Task: estimate the ωB97M-V/SMD//B3LYP-D4 result for transition state 1 of the Ga(NH2)2(NH3)-NHGa(NH2)2(NH3) + HF2⁻ reaction in water (Ga–N scission, cluster model of GaN) (3 further explicit waters, etchant at 1 mol/L, a path on which the metal first binds the new group; at this point: Ga-F forms).
Answer: Wiberg bond order between the central Ga and the leaving N 0.49, IAO atomic charge at the Ga centre 1.19 e, IAO-derived partial atomic charge on the N being displaced -0.92 e and Wiberg bond order (WBO) of the forming gallium–fluorine bond 0.16